crystal; symmetry; system; theory; volume per atom [Å³ per atom]
Ba2ScBiN6; P4/mmm, tetragonal; superlattice with 2/2 periodicity; DFT (r2SCAN); 16
NbVC2; Pmmn, orthorhombic; superlattice with 4/4 periodicity; hybrid DFT (HSE06); 10
MnFeNi4GaSi; P4/mmm, tetragonal; superlattice with 1/1 periodicity; DFT (PBEsol); 11
CaAuZn; Pnma, orthorhombic; -; hybrid DFT (HSE06); 22